Ir in Fm-3m, free-standing 0.77 nm thick (100) film, 4 atomic layers, with 6.7 H atoms/nm² adsorbed in an ordered layer on the top face, 300 K, current along [001]; DFT-r2SCAN (remark: not checked against measurements); conductance per unit width in the ballistic limit 17.6 G₀/nm; specific ballistic conductance G_b/A 1.77 ×10¹⁵ S/m²; ratio of ballistic conductance per cross-sectional area to that of the bulk 0.877; σ/σ_bulk (same constant τ) 0.542; ballistic conductance normalised by that of the bare film for the same transport direction 0.794